Simulation summary

r2SCAN, from the Fermi surface gives tetragonal TaMnIr₂ (P4/mmm, #123) a mean plasma frequency of 5.16 eV.